Simulation summary

Within r²SCAN+rVV10, Be-doped polar orthorhombic HfO2 (Pca2₁) with Be on 3.12% of cation sites and charge-compensating vacancies on 1.56% of O sites ((111) thin film under 0% biaxial strain, one quasirandom Hf31BeO63 supercell) is found to have a mean Bader charge of Be of 1.76 e, a mean Bader charge of Hf of 2.73 e and a mean Bader charge of O of -1.37 e.
Within BEEF-vdW on rescaled rev-vdW-DF2 geometries, Al in place of one Si atom 2.6 Å below the Si-terminated MnP-type RhSi(011) surface (axes b < a < c) (remark: the same calculation in rev-vdW-DF2 missed its lab check on pure metals) is found to have a substitution energy (Al taken from solid Al, Si returned to solid Si) of 0.06 eV and a segregation energy (from the like site 4.2 Å deep, negative if this site is favored) of -0.13 eV.
Within r²SCAN+rVV10, the reaction O-H* + Ru(tmm)(CO)3 → O-Ru(CO)3(tmm·H)* (Ru(tmm)(CO)3 = tricarbonyl(trimethylenemethane)ruthenium) at a full inhibitor layer of 1,2,4-triazole (bound by triazole + OH* → C2H2N3* + H2O; 3.4 per nm²) on amorphous SiO2 film surface with an areal OH density of 4.1/nm² (1.45 nm² of surface per supercell) (remark: an unconfirmed saddle; one patch of a glass that a learned potential made; the slab has a lower form) is found to have a reacting H-C distance at the transition state of 1.31 Å, a reacting Ru-O distance at the transition state of 3.70 Å, a reacting O-H distance at the transition state of 1.51 Å and a reacting Ru-C distance at the transition state of 2.37 Å.
Within DFT-r2SCAN, wurtzite AlN alloyed with La at 33.3% of the cation sites ((0001) film, -3% biaxial strain, one Al32La16N48 SQS, single-domain) (remark: the same calculation in r2SCAN+rVV10 missed its lab check; functionals disagree widely) is found to have a piezoelectric constant d33,f of a clamped film (along its normal) of 0.27 pm/V.
Within ωB97X-D3(BJ), gaseous Ge(allyl)Cl3 (name: (allyl)trichlorogermane) is found to have a shortest Ge-C distance (center to ligand) of 1.937 Å, a longest Ge-C distance (center to ligand) of 3.724 Å, a Ge-Cl distance (center to ligand) of 2.129 Å, a Cl-Ge-Cl angle of 108 degrees, a smallest Cl-Ge-allyl angle of 93 degrees and a largest Cl-Ge-allyl angle of 137 degrees.
The Ti–Ti solute pair (both atoms on Al lattice sites) in cubic Al (Fm-3m) (108-site cell, d_pair = 4.96 Å, site-to-site distance 4.88 Å, 2 host neighbors in common) was studied in DFT-r2SCAN, where its change in the relaxation volume on pairing equals 0.2 Å³, its largest displacement of a host atom equals 0.04 Å, its Bader charge of Ti equals 0.91 e, its shortest Ti-Al distance equals 2.79 Å and its displacement of Ti off the lattice site equals 0.04 Å.
Within HISS, nitrogen incorporated in place of oxygen in an amorphous oxide of In, Ga and Zn in the atomic ratio 5:1:6 (remark: a learned potential made the glass; not checked against measurements, and a related check on crystals missed; a single hole may be bound too weakly) is found to have a standard deviation over sites of the effective correlation energy U of 0.62 eV.
Within r²SCAN+rVV10//rev-vdW-DF2, the reaction Ru(dmbd)* + O* → Ru(CH3C(CH)C(CH2)CH3)* + OH* on Ru(0001) (dmbd: 2,3-dimethylbutadiene) (remark: this method puts whole depositions too far uphill) is found to have a reaction energy (each species adsorbed separately) of 0.49 eV.
near-interface oxygen vacancy in a-SiO2/a-InGaZnO4 (5.6 Å deep in the a-SiO2 layer measured from interface 2, bonded to 2 Si) was studied in DFT-HSE06 (remark: one site in one model), where its net spin moment (charge state +2) equals 0.00 μB and its shortest distance across the vacancy, Si-Si (charge state +2) equals 4.16 Å.
Within r²SCAN with HSE06 band edges, interstitial Zn in GaAl7N8 (Cm) (an ordered alloy, in the growth that favours it most, with chemical potentials relative to the elements of 0 eV for Zn) (remark: a lower state may be missing; not checked against measurements) is found to have a formation energy with Fermi level at valence band top (charge +2) of 0.54 eV, a formation energy with Fermi level at valence band top (charge +1) of 4.56 eV, a formation energy with Fermi level at valence band top (charge 0) of 8.12 eV, a formation energy with Fermi level at valence band top (charge -1) of 13.58 eV, a formation energy with Fermi level at valence band top (charge -2) of 18.43 eV and a formation energy with Fermi level in mid gap of 5.77 eV.
the gas-phase dissociative electron attachment e⁻ + FeCp → Fe + Cp⁻ was studied in B2GP-PLYP-D3(BJ)//ωB97X-D3(BJ) (remark: not checked against measurements; a ground state's spin is unsure), where its thermochemical threshold energy at 0 K equals 0.62 eV.
Within transition-state theory on rev-vdW-DF2//r²SCAN+rVV10, MoCl5 adsorbed on a full inhibitor layer of phenol (bound by phenol + OH* → C6H5O* + H2O; 3.6 per nm²) on amorphous Al2O3 film surface with an areal OH density of 7.2/nm² (1.11 nm² of surface per supercell) (remark: not checked against measurements; one patch of a glass that a learned potential made; the slab has a lower form; with estimated vibrations) is found to have a Arrhenius activation energy of molecular desorption (400 °C) of 0.48 eV, a log10 of the rate constant of molecular desorption in s⁻¹ (250 °C) of 11.9 and a log10 of the rate constant of molecular desorption in s⁻¹ (400 °C) of 13.0.
Within transition-state theory on rev-vdW-DF2//r²SCAN+rVV10, the reaction Si-H* + SnCl4 → Si-SnCl3* + HCl on Si(110) at 1 ML H coverage (one H on every top-layer Si) (supercell area 1.25 nm², p_gas = 10 Pa) (remark: this method missed its lab check on sticking probabilities; with estimated vibrations) is found to have a log10 of the rate constant of the reaction from the adsorbed state in s⁻¹ (250 °C) of -3.7.
atomic Cl adsorbed on graphite(0001) (at an adsorbate coverage of 0.77 per square nanometre) was studied in r²SCAN+rVV10, where its shortest nonbonded distance from adsorbate Cl to surface C equals 2.89 Å.
Within ωB97X-D3(BJ), the pre-reaction complex of the gas-phase protolysis AlF3 + HCOOH → Al(HCOO)F2 + HF (singlet spin state) is found to have an entropy at 298 K and 1 bar relative to the separated reactants of -163.1 J/(mol K) and a total Hirshfeld charge on the first reactant's atoms of -0.25 e.
B on Be's site in wurtzite BeO (P63mc) (in its lowest form at each charge) was studied in DFT-HSE06 (remark: not checked against measurements), where its relaxation volume (charge -3, Fermi level at the valence band top) equals 20.0 Å³, its relaxation volume (charge -3, Fermi level at the conduction band bottom) equals -4.0 Å³, its slope of the formation energy with tensile biaxial strain in the (001) plane (charge -3, Fermi level at the valence band top) equals -608 meV/%, its slope of the formation energy with tensile strain under uniaxial stress along [100] (charge -3, Fermi level at the valence band top, minimum over orientations) equals -324 meV/% and its slope of the formation energy with tensile strain under uniaxial stress along [100] (charge -3, Fermi level at the valence band top, maximum over orientations) equals -104 meV/%.